{"compound": "surface reaction RuCl2(CO)3_ads → RuCl(CO)3_ads + Cl_ads on Ru(0001) with 7.9 × 10¹⁴ cm⁻² of preadsorbed O", "system": "slab cell with a surface area of 1.02 nm²", "method": "rev-vdW-DF2", "remark": "this method missed its lab check on clean surfaces' barriers; the barrier may be too high, as the path starts above the reactants' lowest state", "activation barrier from the adsorbed reactant [eV]": 0.74, "energy of the transition state relative to the gas-phase reactant [eV]": -2.12, "energy of the transition state less that on the clean surface, both relative to the gas [eV]": 2.68}